Crystal, Symmetry, System, Functional, Remark, Result
BN, -, "struck B lattice atom, hexagonal BN structure, bonded to 3 N, 192-atom cell at 0 K, at r2SCAN+rVV10's lattice, kicked about 3° off [11-20], 33° from pointing at a bonded neighbour, on a line that passes 0.1 Å from the B atom 2.5 Å ahead, one trajectory after a recoil of 81 eV", RPBE on r2SCAN geometries, not checked against measurements, maximum potential energy along the trajectory relative to the perfect crystal 55.48 eV
Sb₂Te₃, -, "struck Te lattice atom, tetradymite structure, PKA bonded to 3 Sb, 140-atom supercell at 0 K, r2SCAN+rVV10 lattice, recoil about 3° off a bond axis, pointing toward that neighbour, 3° from the nearest bond direction, 53° from the c axis, impact parameter 0.2 Å with the Sb atom 3.0 Å ahead, single trajectory at 35.7 eV recoil energy", RPBE on r2SCAN geometries, not checked against measurements, maximum potential energy along the trajectory relative to the perfect crystal 18.86 eV
Si₂N₂O, -, "struck Si lattice atom, sinoite structure, c < b < a, PKA with 3 N and 1 O nearest neighbours, 200 atoms at 0 K, launch direction [0.15 0.22 -1] lying 48° from the nearest bond, closest pass 0.8 Å to the N atom 3.1 Å ahead, a single trajectory at a recoil energy of 61.6 eV", r2SCAN molecular dynamics, -, excess potential energy over the defect-free crystal at t = 3.29 fs 6.73 eV; excess potential energy over the defect-free crystal at t = 4.98 fs 11.04 eV; excess potential energy over the defect-free crystal at t = 7.36 fs 15.74 eV; excess potential energy over the defect-free crystal at t = 11.28 fs 31.65 eV; excess potential energy over the defect-free crystal at t = 16.14 fs 28.51 eV; excess potential energy over the defect-free crystal at t = 24.57 fs 26.54 eV
GaP, F-43m, "recoiling P atom, bonded to 4 Ga, 144-atom cell at 0 K, kicked along [1 0.08 0.09], 55° from pointing at a bonded neighbour, on a line that passes 1.4 Å from the Ga atom 4.3 Å ahead, one trajectory after a recoil of 15.7 eV", HSE06 on r2SCAN geometries, not checked against measurements, maximum potential energy along the trajectory relative to the perfect crystal 12.91 eV
ZnGaInO₄, -, "struck O lattice atom, layered, Ga/Zn ordered, cell edges b < a < c, bound to 1 Ga and 3 In, 182 atoms in the cell, 0 K, PKA direction some 3° off [1̄00] (28° from the nearest bond direction), aimed 1.1 Å wide of the In atom 2.0 Å ahead, one 22.6 eV recoil trajectory", PBEsol on r2SCAN geometries, "not checked against measurements; may be off, as a trajectory didn't conserve energy well; may depend on the k-points and the cell's size", maximum potential energy along the trajectory relative to the perfect crystal 14.14 eV
HfO₂, -, "struck Hf lattice atom, monoclinic P2_1/c baddeleyite structure with a < b < c and β = 99°, CN = 7 (O), 192-atom cell, 0 K, knock-on direction [0.39 -0.19 -1], 57° off aiming at a bonded neighbour, line of flight 1.2 Å from the O atom 3.5 Å in front, one MD trajectory after a 42.8 eV recoil", r2SCAN meta-GGA, "not checked against measurements; may be off, as a trajectory didn't conserve energy well", maximum potential energy along the trajectory relative to the perfect crystal 30.04 eV